Simulation summary

Formula	Symmetry	Case	Functional	Remark	Result
Ni7Zn3 (110)	C2/m	t_film = 10.3 Å	DFT-PBEsol	-	average nearest-neighbor distance ⟨dNN⟩ 2.406 angstrom; slab thickness between the outermost nuclei 9.315 angstrom; closest atom–atom distance 2.338 angstrom
TiFeP (10-10)	P-62m	t_film = 20.4 Å	DFT-PBEsol	-	magnetic moment per atom 0.12 μB per atom
Tl2SeI4	I4/mmm	neutral oxygen interstitial, 28-atom cell, chemical potentials of the pure elements	mBEEF	doubtful: it includes the strain energy of another functional's geometry	energy of formation -0.90 eV
rock-salt tin monotelluride	-	phosphorus substituting for tin, on 1 of 16 sublattice sites	HSE06+SOC	doubtful: the cells may be in different spin or electronic states, so their differences needn't come from the stated change	computed electronic gap between occupied and empty levels 0.153 eV